Relaxed structures from a DFT study of an adlayer of Me-amd on Co/Si-terminated CoSi2(110)

They can include metastable forms and reference structures, such as a clean host or a free molecule. Learned potentials proposed many of the starting structures, and made any amorphous part.

A slab (C20Co40H45N10Si80), relaxed in rev-vdW-DF2 with the first 72 atoms held:
195
Lattice="13.1029 0 0 -4.3676 12.3535 0 0 0 25" pbc="T T F"
Co 0 0 6
Co 6.551 0 6
Si 2.184 0.772 6
Si 8.735 0.772 6
Si 0 2.316 6
Si 6.551 2.316 6
Co 2.184 3.088 6
Co 8.735 3.088 6
Si 4.368 3.861 6
Si 10.919 3.861 6
Si 2.184 5.405 6
Si 8.735 5.405 6
Co -2.184 6.177 6
Co 4.368 6.177 6
Si 0 6.949 6
Si 6.551 6.949 6
Si -2.184 8.493 6
Si 4.368 8.493 6
Co 0 9.265 6
Co 6.552 9.265 6
Si 2.184 10.037 6
Si 8.735 10.037 6
Si 0 11.581 6
Si 6.551 11.581 6
Co 3.276 0 7.891
Co 9.827 0 7.891
Si 5.46 0.772 7.891
Si 12.011 0.772 7.891
Si 3.276 2.316 7.891
Si 9.827 2.316 7.891
Co -1.092 3.088 7.891
Co 5.459 3.088 7.891
Si 1.092 3.861 7.891
Si 7.643 3.861 7.891
Si -1.092 5.405 7.891
Si 5.46 5.405 7.891
Co 1.092 6.177 7.891
Co 7.643 6.177 7.891
Si 3.276 6.949 7.891
Si 9.827 6.949 7.891
Si 1.092 8.493 7.891
Si 7.643 8.493 7.891
Co -3.276 9.265 7.891
Co 3.276 9.265 7.891
Si -1.092 10.037 7.891
Si 5.46 10.037 7.891
Si -3.276 11.581 7.891
Si 3.276 11.581 7.891
Co 0 0 9.783
Co 6.551 0 9.783
Si 2.184 0.772 9.783
Si 8.735 0.772 9.783
Si 0 2.316 9.783
Si 6.551 2.316 9.783
Co 2.184 3.088 9.783
Co 8.735 3.088 9.783
Si 4.368 3.861 9.783
Si 10.919 3.861 9.783
Si 2.184 5.405 9.783
Si 8.735 5.405 9.783
Co -2.184 6.177 9.783
Co 4.368 6.177 9.783
Si 0 6.949 9.783
Si 6.551 6.949 9.783
Si -2.184 8.493 9.783
Si 4.368 8.493 9.783
Co 0 9.265 9.783
Co 6.552 9.265 9.783
Si 2.184 10.037 9.783
Si 8.735 10.037 9.783
Si 0 11.581 9.783
Si 6.551 11.581 9.783
Si 5.46 0.808 11.625
Si 3.306 2.35 11.632
Co 5.482 3.112 11.57
Si 1.103 3.894 11.643
Si -1.068 5.429 11.649
Co 1.116 6.204 11.581
Co 7.603 6.151 11.601
Si 9.77 6.928 11.623
Si 3.304 11.565 11.626
Si 12.053 0.756 11.722
Si 9.804 2.343 11.716
Co 11.986 3.107 11.743
Si 7.681 3.845 11.736
Si 5.409 5.414 11.731
Si 1.052 8.501 11.716
Si 7.586 8.479 11.726
Co 9.785 9.278 11.737
Si -1.077 10.043 11.686
Si -3.297 11.591 11.705
Co -1.079 12.343 11.725
Si 3.317 6.893 11.764
Co 3.303 9.218 11.774
Si 5.495 9.996 11.755
Co 5.509 12.341 11.781
Si -2.054 8.397 13.31
Si 2.058 10.165 13.341
Co 6.53 0.038 13.447
Si 2.184 0.922 13.406
Si 8.591 0.869 13.386
Si 0.117 2.326 13.42
Si 6.464 2.335 13.511
Co 2.237 3.163 13.505
Si 4.453 3.745 13.505
Si 2.07 5.431 13.517
Si 8.72 5.5 13.524
Co -2.189 6.201 13.457
Si 6.561 6.831 13.533
Si 0.04 6.878 13.515
Co 0.085 0.041 13.637
Si 10.854 3.9 13.604
Si 8.714 10.076 13.621
Si 6.626 11.477 13.617
Si -0.01 11.584 13.646
Co 8.708 3.129 13.686
Co 4.343 6.049 13.72
Si 4.335 8.353 13.68
Co 6.525 9.156 13.69
Co -0.024 9.279 13.68
H 10.557 1.376 15.241
N 9.371 9.93 15.346
H 4.117 1.513 15.421
H 0.079 4.264 15.387
H 8.966 7.875 15.414
N 3.637 8.443 15.417
H 3.803 10.532 15.429
N 6.205 11.652 15.404
N 11.116 3.922 15.454
N -0.157 11.778 15.494
N 8.884 3.345 15.639
N 3.989 6.173 15.649
N -0.093 9.473 15.647
N -3.877 12.223 15.576
N 6.421 9.366 15.682
C 10.381 0.61 16.005
H -0.143 1.793 16.048
H 7.048 2.434 16.036
H 6.482 7.298 16.033
H -0.75 7.529 16.015
H -2.522 8.309 16.007
C 9.528 8.626 15.986
H 4.791 4.308 16.128
C -0.75 4.358 16.101
C 3.415 9.73 16.072
C -3.59 11.046 16.1
C 4.327 0.724 16.154
C 9.989 3.801 16.206
C 3.59 7.315 16.173
H 2.345 9.924 16.23
C 6.308 10.571 16.213
C -0.015 10.654 16.243
H 0.96 7.768 16.311
H 9.347 0.737 16.376
C 0.571 1.055 16.424
H 1.568 1.53 16.375
H 3.051 4.434 16.434
H -0.793 5.416 16.412
C -0.023 8.247 16.425
H 5.343 0.898 16.549
C 7.709 3.186 16.488
C 4.01 4.987 16.496
H 7.134 4.128 16.557
C 6.448 8.233 16.606
H 11.081 0.801 16.833
H 3.603 0.823 16.98
H -0.52 3.737 16.983
H 9.148 8.627 17.017
H 3.935 9.791 17.042
H 5.554 8.207 17.247
H 7.321 8.246 17.275
H 0.322 0.849 17.479
H 7.966 2.85 17.508
H -0.25 8.379 17.496
C -3.093 10.892 17.518
C 10.006 4.25 17.648
H 4.222 5.218 17.552
C 3.093 7.373 17.602
H -2.375 10.066 17.583
C 0.361 10.841 17.697
C 6.271 10.821 17.703
H 10.823 4.954 17.839
H 2.372 6.563 17.782
H 2.603 8.322 17.834
H 1.286 11.437 17.75
H 9.062 4.75 17.901
H -2.595 11.804 17.863
H 5.351 11.355 17.986
H 7.11 11.467 18.006
H 0.543 9.895 18.212
H 9.189 10.67 18.221
H 10.128 3.4 18.34
H 3.919 7.236 18.32
H 6.326 9.898 18.286
H -0.403 11.398 18.257

A slab (C20Co40H45N10Si80), relaxed in rev-vdW-DF2 with the first 72 atoms held:
195
Lattice="13.1029 0 0 -4.3676 12.3535 0 0 0 25" pbc="T T F"
Co 0 0 6
Co 6.551 0 6
Si 2.184 0.772 6
Si 8.735 0.772 6
Si 0 2.316 6
Si 6.551 2.316 6
Co 2.184 3.088 6
Co 8.735 3.088 6
Si 4.368 3.861 6
Si 10.919 3.861 6
Si 2.184 5.405 6
Si 8.735 5.405 6
Co -2.184 6.177 6
Co 4.368 6.177 6
Si 0 6.949 6
Si 6.551 6.949 6
Si -2.184 8.493 6
Si 4.368 8.493 6
Co 0 9.265 6
Co 6.552 9.265 6
Si 2.184 10.037 6
Si 8.735 10.037 6
Si 0 11.581 6
Si 6.551 11.581 6
Co 3.276 0 7.891
Co 9.827 0 7.891
Si 5.46 0.772 7.891
Si 12.011 0.772 7.891
Si 3.276 2.316 7.891
Si 9.827 2.316 7.891
Co -1.092 3.088 7.891
Co 5.459 3.088 7.891
Si 1.092 3.861 7.891
Si 7.643 3.861 7.891
Si -1.092 5.405 7.891
Si 5.46 5.405 7.891
Co 1.092 6.177 7.891
Co 7.643 6.177 7.891
Si 3.276 6.949 7.891
Si 9.827 6.949 7.891
Si 1.092 8.493 7.891
Si 7.643 8.493 7.891
Co -3.276 9.265 7.891
Co 3.276 9.265 7.891
Si -1.092 10.037 7.891
Si 5.46 10.037 7.891
Si -3.276 11.581 7.891
Si 3.276 11.581 7.891
Co 0 0 9.783
Co 6.551 0 9.783
Si 2.184 0.772 9.783
Si 8.735 0.772 9.783
Si 0 2.316 9.783
Si 6.551 2.316 9.783
Co 2.184 3.088 9.783
Co 8.735 3.088 9.783
Si 4.368 3.861 9.783
Si 10.919 3.861 9.783
Si 2.184 5.405 9.783
Si 8.735 5.405 9.783
Co -2.184 6.177 9.783
Co 4.368 6.177 9.783
Si 0 6.949 9.783
Si 6.551 6.949 9.783
Si -2.184 8.493 9.783
Si 4.368 8.493 9.783
Co 0 9.265 9.783
Co 6.552 9.265 9.783
Si 2.184 10.037 9.783
Si 8.735 10.037 9.783
Si 0 11.581 9.783
Si 6.551 11.581 9.783
Co 9.816 0.016 11.592
Co 5.483 3.063 11.6
Si -1.059 5.405 11.641
Si 5.447 5.363 11.649
Co 1.104 6.146 11.582
Si 3.261 6.932 11.625
Si 9.808 6.965 11.629
Si 1.104 8.452 11.62
Si -1.115 10.055 11.62
Si 12.017 0.739 11.696
Si 5.523 0.775 11.732
Si 9.818 2.318 11.716
Si 3.279 2.363 11.738
Co -1.074 3.087 11.74
Si 1.153 3.839 11.716
Si 7.683 3.806 11.739
Si 7.588 8.51 11.737
Co 3.259 9.299 11.729
Si 5.473 10.05 11.677
Si -3.31 11.613 11.738
Si 3.262 11.629 11.74
Co 3.268 0.034 11.759
Co 7.618 6.166 11.764
Co 9.772 9.294 11.756
Si -2.019 8.433 13.344
Si 0.148 11.48 13.346
Si 0.128 2.254 13.414
Si 8.883 5.351 13.406
Co -2.145 6.207 13.449
Si 4.396 8.341 13.367
Co 0.051 9.255 13.438
Si 8.806 0.711 13.545
Si 6.514 2.367 13.538
Si 4.5 3.842 13.548
Si 2.147 5.44 13.467
Co 4.321 6.114 13.469
Si 0.058 6.946 13.503
Si 6.485 11.606 13.483
Si 2.188 0.801 13.641
Si 10.949 3.897 13.581
Si 6.493 6.975 13.596
Co 6.435 9.287 13.643
Si 2.223 10.058 13.633
Si 8.65 10.058 13.606
Co 13.042 0.002 13.665
Co 8.821 3.048 13.716
Co 2.231 3.108 13.706
Co 6.575 0.015 13.762
H 0.149 4.661 15.178
H 6.965 4.753 15.296
H 2.474 7.697 15.261
H 9.237 7.756 15.283
H -1.931 10.906 15.273
N 2.668 0.62 15.424
N 11.328 3.881 15.396
N 6.638 6.806 15.435
N 9.035 9.837 15.414
N 2.398 9.779 15.461
N 6.148 9.054 15.604
N 8.569 12.077 15.628
N 2.545 2.92 15.658
N 9.189 3.079 15.652
H 4.732 10.588 15.748
N 1.996 12.048 15.731
H 11.43 1.121 16.003
H 5.435 1.546 16.033
H 7.223 2.572 16.023
C -0.57 4.458 15.979
H 2.529 4.992 15.971
C 9.353 8.554 16.029
C -1.518 11.637 15.978
C 6.866 5.519 16.076
C 2.433 8.446 16.061
H -0.455 11.382 16.105
H -0.023 1.724 16.224
C 2.68 1.724 16.212
C 10.317 3.492 16.203
C 6.293 7.881 16.193
C 8.78 10.908 16.206
C 5.581 10.193 16.32
C 2.149 10.843 16.261
C 12.428 0.852 16.389
H -2.701 8.52 16.381
H 6.316 11.011 16.38
C 8.18 2.551 16.546
C 2.701 4.072 16.543
H -0.776 5.411 16.498
C 5.78 0.693 16.63
H -0.088 3.757 16.679
H 6.027 5.216 16.726
H 7.803 5.523 16.664
H 1.529 8.242 16.66
H 3.329 8.309 16.691
H 8.406 1.498 16.798
H 8.684 8.322 16.872
H -2.034 11.506 16.938
H 3.728 4.128 16.952
H 4.921 0.283 17.176
H 5.226 9.955 17.336
H 6.49 1.051 17.391
H 1.997 4.059 17.395
H 12.339 0.668 17.472
H 8.072 3.125 17.483
C 2.797 1.608 17.713
C 10.478 3.533 17.704
C 6.067 7.64 17.667
C 2.007 10.613 17.747
C 8.787 10.707 17.705
H 5.113 7.11 17.834
H 11.49 3.81 18.006
H -3.516 10.012 17.992
H 0.963 10.368 18.012
H 2.912 0.577 18.059
H 3.655 2.188 18.085
H 10.244 2.551 18.143
H 9.781 4.262 18.149
H 6.862 7.002 18.076
H 2.631 9.777 18.079
H 7.837 10.275 18.059
H 1.897 2.029 18.19
H 6.051 8.567 18.247
H 8.953 11.646 18.243
H 2.295 11.505 18.315

A slab (C24Co40H54N12Si80), relaxed in rev-vdW-DF2 with the first 72 atoms held:
210
Lattice="13.1029 0 0 -4.3676 12.3535 0 0 0 25" pbc="T T F"
Co 0 0 6
Co 6.551 0 6
Si 2.184 0.772 6
Si 8.735 0.772 6
Si 0 2.316 6
Si 6.551 2.316 6
Co 2.184 3.088 6
Co 8.735 3.088 6
Si 4.368 3.861 6
Si 10.919 3.861 6
Si 2.184 5.405 6
Si 8.735 5.405 6
Co -2.184 6.177 6
Co 4.368 6.177 6
Si 0 6.949 6
Si 6.551 6.949 6
Si -2.184 8.493 6
Si 4.368 8.493 6
Co 0 9.265 6
Co 6.552 9.265 6
Si 2.184 10.037 6
Si 8.735 10.037 6
Si 0 11.581 6
Si 6.551 11.581 6
Co 3.276 0 7.891
Co 9.827 0 7.891
Si 5.46 0.772 7.891
Si 12.011 0.772 7.891
Si 3.276 2.316 7.891
Si 9.827 2.316 7.891
Co -1.092 3.088 7.891
Co 5.459 3.088 7.891
Si 1.092 3.861 7.891
Si 7.643 3.861 7.891
Si -1.092 5.405 7.891
Si 5.46 5.405 7.891
Co 1.092 6.177 7.891
Co 7.643 6.177 7.891
Si 3.276 6.949 7.891
Si 9.827 6.949 7.891
Si 1.092 8.493 7.891
Si 7.643 8.493 7.891
Co -3.276 9.265 7.891
Co 3.276 9.265 7.891
Si -1.092 10.037 7.891
Si 5.46 10.037 7.891
Si -3.276 11.581 7.891
Si 3.276 11.581 7.891
Co 0 0 9.783
Co 6.551 0 9.783
Si 2.184 0.772 9.783
Si 8.735 0.772 9.783
Si 0 2.316 9.783
Si 6.551 2.316 9.783
Co 2.184 3.088 9.783
Co 8.735 3.088 9.783
Si 4.368 3.861 9.783
Si 10.919 3.861 9.783
Si 2.184 5.405 9.783
Si 8.735 5.405 9.783
Co -2.184 6.177 9.783
Co 4.368 6.177 9.783
Si 0 6.949 9.783
Si 6.551 6.949 9.783
Si -2.184 8.493 9.783
Si 4.368 8.493 9.783
Co 0 9.265 9.783
Co 6.552 9.265 9.783
Si 2.184 10.037 9.783
Si 8.735 10.037 9.783
Si 0 11.581 9.783
Si 6.551 11.581 9.783
Si 9.848 2.271 11.601
Si 7.6 3.871 11.61
Co 1.117 6.152 11.558
Si 1.113 8.448 11.601
Si -1.135 10.048 11.61
Co 5.484 12.329 11.558
Si 5.5 0.722 11.7
Si 12.039 0.746 11.697
Co 12.002 3.099 11.726
Si 1.121 3.859 11.69
Si -1.078 5.407 11.674
Si 5.432 5.429 11.747
Si 3.304 6.923 11.697
Si 9.867 6.898 11.701
Co 3.267 9.276 11.725
Si 5.489 10.036 11.69
Si -3.303 11.605 11.747
Si 3.29 11.584 11.674
Co 3.27 0.041 11.773
Si 3.219 2.361 11.753
Co 5.41 3.085 11.769
Co 7.637 6.218 11.773
Si 7.587 8.538 11.753
Co 9.778 9.262 11.769
Si 8.879 5.234 13.344
Si 0.144 11.411 13.344
Si 6.651 2.151 13.367
Si 0.063 2.304 13.429
Co 8.707 3.003 13.38
Si -2.084 8.328 13.367
Si 4.43 8.481 13.429
Co -0.028 9.18 13.38
Si 8.849 0.733 13.455
Si 2.156 5.487 13.476
Si 0.114 6.909 13.455
Si 6.523 11.664 13.476
Si 2.177 0.787 13.642
Si 4.322 3.878 13.638
Si 6.545 6.964 13.642
Si 8.69 10.055 13.638
Co -0.018 0.061 13.683
Co 2.126 3.181 13.669
Si 10.834 3.762 13.683
Co -2.053 6.052 13.679
Co 4.35 6.238 13.683
Co 6.494 9.357 13.668
Si 2.099 9.939 13.683
Co 2.315 12.229 13.679
H 4.566 0.64 15.314
H 8.934 6.816 15.315
N 2.488 0.402 15.444
N 4.586 3.467 15.444
H 6.647 3.825 15.386
N 6.856 6.58 15.445
N 8.953 9.644 15.444
H -2.089 9.999 15.387
H 9.858 1.775 15.617
N 2.297 3.381 15.62
N 10.863 3.596 15.559
N -1.69 5.831 15.641
H 1.122 7.953 15.616
N 6.664 9.558 15.619
N 2.127 9.773 15.56
N 2.677 12.008 15.641
N 0.203 0.222 15.651
N 4.57 6.4 15.651
H 7.689 1.611 15.836
H -1.045 7.787 15.837
H 0.657 4.621 15.929
H 5.024 10.799 15.928
H 11.248 0.054 15.973
C 3.809 0.337 16.05
H 2.511 6.236 15.97
C 5.869 3.567 16.119
C 8.176 6.514 16.051
C -2.867 9.742 16.12
C 1.383 0.377 16.226
C 9.938 2.685 16.217
H 0.332 2.914 16.201
C 3.473 3.428 16.216
C 5.75 6.555 16.227
C 1.203 8.861 16.218
H 4.698 9.092 16.199
C 7.839 9.605 16.215
H 8.933 3.142 16.277
C 11.206 4.695 16.271
H 0.198 9.319 16.281
C 2.47 10.872 16.271
C 1.089 3.698 16.353
H 8.419 5.484 16.375
C 5.455 9.875 16.352
H -0.314 11.659 16.372
C 12.134 0.459 16.477
C 7.597 0.722 16.458
C 3.398 6.635 16.477
C -1.138 6.898 16.458
H 11.979 1.541 16.6
H 6.137 2.614 16.589
H 3.247 7.717 16.608
H -2.601 8.789 16.589
H 8.602 0.467 16.842
H -0.132 6.643 16.843
H 3.919 1.007 16.914
H 5.87 4.339 16.9
H 8.287 7.186 16.914
H -2.865 10.515 16.9
H 10.251 2.413 17.238
H 1.517 8.588 17.238
H 6.953 0.951 17.326
H -1.782 7.126 17.327
H 1.246 3.858 17.433
H 5.612 10.035 17.432
H 12.203 0.019 17.484
H 3.465 6.188 17.482
C 1.486 0.549 17.727
C 3.633 3.405 17.721
C 5.852 6.728 17.727
C 7.998 9.584 17.721
C 11.344 4.579 17.774
C 2.607 10.758 17.775
H 0.995 1.485 18.038
H 4.507 2.804 18.004
H 5.359 7.663 18.038
H 8.875 8.988 18.006
H 2.52 0.567 18.079
H 11.555 3.548 18.079
H 3.787 4.409 18.144
H -0.945 5.211 18.148
H 6.886 6.747 18.08
H 2.813 9.726 18.081
H 8.146 10.589 18.143
H 3.425 11.386 18.147
H 2.757 2.972 18.212
H 7.124 9.147 18.211
H 10.417 4.898 18.284
H 5.341 5.913 18.259
H 1.682 11.083 18.284
H -3.394 12.088 18.259

A slab (C24Co40H54N12Si80), relaxed in rev-vdW-DF2 with the first 72 atoms held:
210
Lattice="13.1029 0 0 -4.3676 12.3535 0 0 0 25" pbc="T T F"
Co 0 0 6
Co 6.551 0 6
Si 2.184 0.772 6
Si 8.735 0.772 6
Si 0 2.316 6
Si 6.551 2.316 6
Co 2.184 3.088 6
Co 8.735 3.088 6
Si 4.368 3.861 6
Si 10.919 3.861 6
Si 2.184 5.405 6
Si 8.735 5.405 6
Co -2.184 6.177 6
Co 4.368 6.177 6
Si 0 6.949 6
Si 6.551 6.949 6
Si -2.184 8.493 6
Si 4.368 8.493 6
Co 0 9.265 6
Co 6.552 9.265 6
Si 2.184 10.037 6
Si 8.735 10.037 6
Si 0 11.581 6
Si 6.551 11.581 6
Co 3.276 0 7.891
Co 9.827 0 7.891
Si 5.46 0.772 7.891
Si 12.011 0.772 7.891
Si 3.276 2.316 7.891
Si 9.827 2.316 7.891
Co -1.092 3.088 7.891
Co 5.459 3.088 7.891
Si 1.092 3.861 7.891
Si 7.643 3.861 7.891
Si -1.092 5.405 7.891
Si 5.46 5.405 7.891
Co 1.092 6.177 7.891
Co 7.643 6.177 7.891
Si 3.276 6.949 7.891
Si 9.827 6.949 7.891
Si 1.092 8.493 7.891
Si 7.643 8.493 7.891
Co -3.276 9.265 7.891
Co 3.276 9.265 7.891
Si -1.092 10.037 7.891
Si 5.46 10.037 7.891
Si -3.276 11.581 7.891
Si 3.276 11.581 7.891
Co 0 0 9.783
Co 6.551 0 9.783
Si 2.184 0.772 9.783
Si 8.735 0.772 9.783
Si 0 2.316 9.783
Si 6.551 2.316 9.783
Co 2.184 3.088 9.783
Co 8.735 3.088 9.783
Si 4.368 3.861 9.783
Si 10.919 3.861 9.783
Si 2.184 5.405 9.783
Si 8.735 5.405 9.783
Co -2.184 6.177 9.783
Co 4.368 6.177 9.783
Si 0 6.949 9.783
Si 6.551 6.949 9.783
Si -2.184 8.493 9.783
Si 4.368 8.493 9.783
Co 0 9.265 9.783
Co 6.552 9.265 9.783
Si 2.184 10.037 9.783
Si 8.735 10.037 9.783
Si 0 11.581 9.783
Si 6.551 11.581 9.783
Si 1.131 8.507 11.612
Co 3.305 9.248 11.585
Co 9.809 9.271 11.552
Si -1.107 10.055 11.603
Co 3.299 0.011 11.741
Si 5.487 0.723 11.702
Si 12.008 0.78 11.656
Si 9.788 2.345 11.699
Si 3.213 2.355 11.732
Si 7.643 3.837 11.699
Si 1.101 3.865 11.695
Si 5.423 5.41 11.72
Si -1.132 5.464 11.717
Si 3.333 6.934 11.735
Si 9.831 6.97 11.674
Si 7.636 8.519 11.69
Si 5.469 9.979 11.682
Si 3.24 11.549 11.681
Si -3.284 11.594 11.66
Co 5.474 12.346 11.675
Co 5.402 3.085 11.771
Co 11.955 3.155 11.781
Co 1.132 6.166 11.759
Co 7.648 6.154 11.757
Si -0.114 7.095 13.333
Si 8.682 0.736 13.398
Si 0.034 2.232 13.397
Si 6.589 2.179 13.405
Si 6.481 7.061 13.41
Co 0.013 9.319 13.427
Si 8.844 10.016 13.44
Si 6.567 11.499 13.403
Si 2.103 0.782 13.453
Si 4.325 8.583 13.543
Si -2.176 8.702 13.454
Si 2.2 9.897 13.491
Co 8.671 3.01 13.645
Si 4.304 3.945 13.617
Si 10.764 4 13.59
Si 2.218 5.372 13.617
Si 8.791 5.412 13.613
Co -2.212 6.399 13.62
Si 0.042 11.602 13.624
Co 8.725 12.322 13.581
Co 2.085 3.087 13.676
Co 4.417 6.237 13.699
Co 6.603 9.302 13.7
Co 2.237 12.24 13.695
H 10.753 1.542 14.905
N 7.151 12.003 15.085
H -0.309 4.708 15.265
H 3.928 1.775 15.416
N 4.691 3.721 15.413
N 10.947 3.828 15.415
H 6.839 4.658 15.368
N 1.797 5.582 15.407
N 8.575 5.772 15.418
H 2.361 7.605 15.436
H -2.228 11.279 15.435
N -0.153 11.558 15.495
N 8.902 2.805 15.608
N 10.598 6.862 15.562
N 7.069 9.749 15.567
H 4.232 11.396 15.648
N 2.155 11.677 15.601
C 11.144 0.906 15.699
N 1.827 3.288 15.665
N 4.589 6.016 15.695
H 7.446 1.341 15.842
H 5.64 1.867 15.813
H 0.658 7.314 15.762
H -0.994 8.291 15.762
H 1.429 1.259 15.907
C 4.677 2.367 15.958
C -0.977 4.344 16.048
C 1.666 6.926 15.95
H 7.255 7.738 16.022
H 4.708 8.083 16.012
C 7.376 10.964 15.962
C 7.443 5.199 16.102
H 12.003 1.414 16.161
C 9.97 3.32 16.19
C 1.783 4.497 16.212
C 4.669 4.804 16.228
C 9.527 6.37 16.161
C -1.416 11.284 16.175
C 0.995 11.429 16.201
C 3.366 11.197 16.288
C -1.664 7.7 16.402
C 7.582 8.694 16.421
H 8.683 8.713 16.387
H 10.358 0.734 16.452
C 8.024 2.03 16.463
C 1.585 2.146 16.535
H 3.327 10.108 16.461
H -0.484 3.563 16.639
H 6.842 5.973 16.588
C 4.675 7.159 16.604
H -1.196 5.195 16.71
H -1.409 10.304 16.672
H 7.75 4.482 16.871
H -1.636 12.057 16.931
H 4.431 2.341 17.026
H 7.309 2.654 17.031
H 1.853 6.975 17.03
H -2.259 8.414 16.998
H -1.045 7.117 17.113
H 8.582 1.427 17.199
H 2.422 1.934 17.223
H 0.681 2.267 17.163
H 5.58 7.136 17.234
H 3.816 7.23 17.291
H 9.011 10.666 17.323
C 8.074 11.245 17.265
H 3.523 11.701 17.258
H 8.329 12.305 17.362
H 7.246 8.8 17.468
H 0.826 9.782 17.576
C 0.927 10.884 17.605
C 10.152 3.273 17.691
C 4.853 4.574 17.714
C 1.624 4.709 17.704
C 9.382 6.467 17.666
H 5.818 4.081 17.906
H 0.637 5.133 17.942
H 10.544 2.292 18.009
H 10.855 4.032 18.045
H 9.182 7.498 17.99
H 4.079 3.915 18.126
H 2.371 5.415 18.087
H 8.578 5.839 18.057
H 7.459 10.954 18.132
H 0.059 11.279 18.147
H 9.196 3.42 18.212
H 10.32 6.17 18.157
H 1.828 11.12 18.179
H 1.734 3.775 18.262
H 4.831 5.507 18.283
